interstitial oxygen in low-density amorphous InGaZnO4 (5.53 g/cm³), at a site where it rests at charge 0 as a peroxide ion, with O bonded to Zn at 2.06 Å, Ga at 2.28 Å, In at 2.38 Å, and O bonded to Zn at 2.01 Å, In at 2.19 Å / HSE06 (relaxed in HSE06) (remark: a learned potential made the glass; not checked against measurements, and a related check on crystals missed; one site in one model) / transition level below conduction band (0/-1) 0.85 eV / transition level below conduction band (-1/-2) 0.96 eV / transition level above valence band (0/-2) 1.80 eV / transition level above valence band (0/-1) 1.85 eV / transition level above valence band (-1/-2) 1.74 eV
HfO2 with an amorphous structure, one triplet O2 molecule, at rest in the lowest-energy site of one cell, centered 1.98 Å from the nearest atom of the pristine glass, shortest O–O contact 2.16 Å / r²SCAN+rVV10 (remark: a learned potential made the glass; the search can miss sites where the gas takes an electron or reacts; the gas is partly an ion, which semilocal DFT favours; some of the gas's spin passes to the glass) / harmonic wavenumber of the guest with the glass held still (highest mode) 1310 cm-1 / harmonic wavenumber of the guest with the glass held still (2nd highest mode) 450 cm-1 / harmonic wavenumber of the guest with the glass held still (3rd highest mode) 330 cm-1 / harmonic wavenumber of the guest with the glass held still (4th highest mode) 270 cm-1 / harmonic wavenumber of the guest with the glass held still (5th highest mode) 240 cm-1 / harmonic wavenumber of the guest with the glass held still (6th highest mode) 210 cm-1
Nb (Im-3m), freestanding (110) thin film (t = 3.99 nm), 17 atomic layers thick, [1-1-1] transport direction, T = 300 K / PBEsol on rescaled r²SCAN geometries (remark: not checked against measurements; a lower magnetic state may have been missed) / ballistic conductance per width (Fermi level shifted by -0.2 eV) 86.3 G₀/nm / ballistic conductance per width (Fermi level shifted by -0.1 eV) 83.6 G₀/nm / ballistic conductance per width (Fermi level shifted by +0.1 eV) 73.6 G₀/nm / ballistic conductance per width (Fermi level shifted by +0.2 eV) 68.6 G₀/nm
otherwise H-covered Si(110), band of the bend of SiH bonded to three Si (6 modes per cell) beside the reacting site before the step SiHCl3(g) → SiHCl2* + Cl* (at two bonded surface atoms (bare Si and bare Si)), 1.3 nm² cell / DFT-PBEsol (remark: not checked against measurements; rough, from few k-points) / infrared intensity (per cell, summed over both in-plane directions) 1600 km/mol
SiHMe3 adsorbed on bare GaN(10-10), coverage 1.01 per nm², reacted: split into SiC2H7 (on N) and CH3 (on Ga), 1 Si-C bond opened / ωB97M-V//r²SCAN+rVV10 (remark: not checked against measurements; other products may be lower) / reactive adsorption energy from the gas (negative if exothermic) -2.84 eV
SiO2(101) surface (α-cristobalite) bearing 4.9 OH/nm² as single silanols, reaction O-Ni(acac)* + H2O → O-Ni(OH)* + Hacac (co-reactant's ligand exchange; following O-H* + Ni(acac)2 → O-Ni(acac)* + Hacac; the grafted Ni is bonded to one O and one OH of the surface), 1.63 nm² simulation cell / transition-state theory on ωB97M-V//r²SCAN+rVV10 (remark: r2SCAN+rVV10 missed its lab check on barriers; the products lie above the transition state; the saddle may be that of another motion) / log10 of the rate of crossing the barrier in s⁻¹ (from the gas at 1 Torr, per free site, 100 °C) -10.4 / log10 of the rate of crossing the barrier in s⁻¹ (from the gas at 1 Torr, per free site, 200 °C) -7.8 / log10 of the rate of crossing the barrier in s⁻¹ (from the gas at 1 Torr, per free site, 300 °C) -6.1 / log10 of the rate of crossing the barrier in s⁻¹ (from the gas at 1 Torr, per free site, 400 °C) -4.8 / log10 of the rate constant of crossing the barrier in s⁻¹ (from the adsorbed state, 100 °C) -10.3 / log10 of the rate constant of crossing the barrier in s⁻¹ (from the adsorbed state, 200 °C) -5.4
AlN, Ti(Al)-Be(Al) associate, charge -1, spin 1/2, about Cs symmetry, nucleus: Al with 4 N at 1.87 to 1.92 Å, 3.26 Å from the atom with the most spin, mean of 2 alike / DFT-HSE06 (remark: the isotropic part lacks core polarization) / isotropic ²⁷Al hyperfine coupling a 10.8 MHz / axial ²⁷Al hyperfine coupling b (A∥ = a + 2b) 0.96 MHz
Cd single atom on freestanding graphene with a one-hexagon pore whose 6 edge atoms are singly passivated by F / RPBE on r²SCAN+rVV10 geometries (remark: the same calculation in r2SCAN+rVV10 missed its lab check; a lower state that displaces an atom of the sheet isn't counted; a site away from the opening is lower) / binding energy (at its deepest site, against the free atom, positive if bound) -0.07 eV / energy relative to an adatom on the pristine sheet (at its deepest site) -0.05 eV
bixbyite In2O3 (Ia-3), N(O)-Mo(In) associate, charge +2, C1 symmetry, local vibrational mode: the 2nd highest of 4 found about its light atoms, mostly of atoms other than the defect's N / DFT-r2SCAN (remark: its lab check passed, but had no case like this) / harmonic wavenumber 669 cm-1 / harmonic wavenumber (¹⁸O in place of ¹⁶O at an O 2.64 Å from the defect's N) 657 cm-1
Ni impurity at the Σ19 (331)/[1-10] symmetric tilt boundary of fcc Cu, replacing Cu, 0.9 solute atoms per nm² / r²SCAN + Landauer transport (remark: this method missed its lab check on pure metals' clean boundaries; the solute hardly binds there; the solute's site lies off the boundary plane; may not be converged) / specific resistance added to the clean boundary's 0.008 fΩ m² / specific resistance 0.263 fΩ m² / mean electron reflection probability 23.3 % / Landauer conductance per area 0.8866 ×10¹⁵ S/m²
5-atom Zn nucleus on an Ag(111) substrate, most stable cluster geometry obtained, surface reaction not included / RPBE (remark: the same calculation in r2SCAN+rVV10 missed its lab check) / binding energy per atom against isolated adatoms (positive if bound) 0.17 eV / energy to detach one atom as an isolated adatom 0.34 eV / energy per atom relative to the bulk metal 0.22 eV / binding energy per atom against free atoms (positive if bound) 0.52 eV / energy to split into adsorbed clusters of 3 and 2 atoms 0.38 eV
outward diffusion of N at the Ru(10-11) surface, 1.5 N atoms/nm², from its most stable site up to 2.15 Å deep to that on the surface / rev-vdW-DF2 + harmonic transition-state theory (remark: this method missed its lab check) / log10 of the rate constant in s⁻¹ (200 °C) 11.3 / log10 of the rate constant in s⁻¹ (300 °C) 11.7 / log10 of the rate constant in s⁻¹ (400 °C) 11.9
ZnO(10-10) (wurtzite), fluorinated, 11.9 F per square nanometre, surface Zn atom (bonded to 3 O and 2 F; 1.4 Å below the adsorbate-free surface's top heavy atom) beside intact adsorbed EtSH, at a coverage of 0.75/nm² / r²SCAN ΔSCF on r²SCAN+rVV10 geometries (remark: its lab check passed, but had no case like this; the surface is metastable, as it has a lower form; a bond of the surface opens) / core-level Zn 2p3/2 binding-energy shift (relative to the substrate's own line) 0.13 eV / initial-state part of the Zn 2p3/2 shift (relative to the substrate's own line) -0.55 eV / final-state (screening) part of the Zn 2p3/2 shift (relative to the substrate's own line) 0.68 eV
β-Si3N4(10-10) with surface densities of 4.5 nm⁻² for NH2 and 4.5 nm⁻² for NH, band of the bend of NH bonded to two Si (one mode per cell) at the reacting site after the step N-H* + SiMe3(NMe2) → N-SiMe3* + HNMe2, slab model with a cell area of 1.3 nm² / DFT-PBEsol (remark: not checked against measurements; the product may have lower forms) / infrared intensity (per cell, field normal to the surface) 60 km/mol
gaseous Ge(OH)(hfac), name: (hexafluoroacetylacetonato)(hydroxo)germanium / binary-encounter-Bethe (BEB) theory on G0W0 levels//ωB97X-D3(BJ) (remark: not checked against measurements) / total electron-impact ionization cross section at 12 eV 0.418 Å² / total electron-impact ionization cross section at 15 eV 1.55 Å² / total electron-impact ionization cross section at 20 eV 4.89 Å² / total electron-impact ionization cross section at 30 eV 11.8 Å² / total electron-impact ionization cross section at 50 eV 19.1 Å² / total electron-impact ionization cross section at 70 eV 21.9 Å²
wz-AlN:Be,Zr with 16.7% Be and 16.7% Zr as percentages of all cation sites, unstressed, one Al32Be8Zr8N48 SQS, +P to −P along the lowest unconstrained path located, 48 f.u. switched / r²SCAN+rVV10 / volume per cation site (at the transition state) 21.60 Å³ / c/a ratio (at the transition state) 1.552 / theoretical band gap (at the transition state) 2.43 eV